First-principles data

| Formula | Space group | Functional | Result | measured |
|---|---|---|---|---|
| YSc2SbO7 | Cmcm | r2SCAN | calculated density 5.23 g/cc; energy above the convex hull of competing phases -9 meV/atom; energy of cohesion 6.34 eV atom⁻¹ | - |
| Hf2ON2 | Pnma | r2SCAN | calculated density 12.13 g/cc; energy above the convex hull of competing phases 113 meV/atom; energy of cohesion 7.39 eV atom⁻¹ | - |
| TlSr2NbO6 | P2_1/c | r2SCAN | calculated density 6.74 g/cc; energy above the convex hull of competing phases 1 meV/atom; energy of cohesion 5.50 eV atom⁻¹ | - |
| MnTi3O8 | C2/m | r²SCAN+U | calculated density 3.62 g/cc; energy above the convex hull of competing phases 56 meV/atom | - |
| K2PtO2 | I4/mmm | r²SCAN+rVV10 | calculated density 4.98 g/cc; energy above the convex hull of competing phases 52 meV/atom; energy of cohesion 3.92 eV atom⁻¹ | - |
| AuVO3 | Cmcm | r2SCAN | calculated density 6.05 g/cc; energy above the convex hull of competing phases 29 meV/atom; energy of cohesion 5.05 eV atom⁻¹ | - |
| Ti3Ge2N2 | P-3m1 | r2SCAN | calculated density 5.96 g/cc; energy above the convex hull of competing phases 96 meV/atom; energy of cohesion 5.70 eV atom⁻¹; electronic DOS g(E_F) 0.48 per eV per atom | - |
| Hf3Hg2B4 | P-3m1 | r2SCAN | calculated density 13.23 g/cc; energy above the convex hull of competing phases 8 meV/atom; energy of cohesion 5.71 eV atom⁻¹; electronic DOS g(E_F) 0.17 per eV per atom | - |
| Sc2TaRe3 | R-3m | r2SCAN | calculated density 12.85 g/cc; energy above the convex hull of competing phases 43 meV/atom; energy of cohesion 6.76 eV atom⁻¹; electronic DOS g(E_F) 0.54 per eV per atom | - |
| zinc-blende gallium arsenide | - | r2SCAN | calculated density 5.28 g/cc; energy above the convex hull of competing phases -454 meV/atom; energy of cohesion 3.31 eV atom⁻¹ | density = 5.316 g/cm³ (zincblende, 300 K), cohesive energy = 155 kcal/mol (zincblende) |
| ordered In0.5Ga0.5As | Pmn2_1 | r²SCAN+rVV10 | calculated density 5.51 g/cc; energy above the convex hull of competing phases 31 meV/atom; energy of cohesion 3.32 eV atom⁻¹ | - |
| Ni4Al3Si5 | R3m | OFR2 | calculated density 4.69 g/cc; electronic DOS g(E_F) 0.25 per eV per atom | - |
| H2Si2O3 | Ccc2 | r²SCAN+D4 | calculated density 1.92 g/cc; energy above the convex hull of competing phases 34 meV/atom | H2Si2O3 (R-3): density = 1.88 g/cm³ (293 K) |
| CaLu2HfSe6 | Cmcm | r2SCAN | calculated density 6.13 g/cc; energy above the convex hull of competing phases 24 meV/atom; energy of cohesion 5.19 eV atom⁻¹ | - |
| TiW2MnFe5Al3 | I-4m2 | r2SCAN | calculated density 9.46 g/cc; energy above the convex hull of competing phases 34 meV/atom; energy of cohesion 5.02 eV atom⁻¹ | - |
| ordered Ni2Sn0.5Ge0.5 | P2_1/m | r2SCAN | calculated density 9.33 g/cc; energy above the convex hull of competing phases 74 meV/atom; energy of cohesion 4.46 eV atom⁻¹; electronic DOS g(E_F) 0.54 per eV per atom | - |